Q: What does PBEsol+U give for Ag5O2(PO4)2 (P-1) (remark: has imaginary modes)?
A: The optical permittivity ε_opt is 12.3, the refr. index is 3.51, the birefringence magnitude is 2.463, the below-gap reflectance is 0.310, the α_el is 43.9 Å³ per formula unit and the maximum polar-mode LO frequency ω_LO is 1023 cm⁻¹.

Q: What does r2SCAN and r2SCAN+rVV10 give for Ba2OSe (P4/nmm)?
A: The optical permittivity ε_opt is 4.51, the ionic dielectric constant ε_ion is 13.9, the refr. index is 2.12, the birefringence magnitude is 0.043, the below-gap reflectance is 0.129 and the α_el is 15.0 Å³ per formula unit.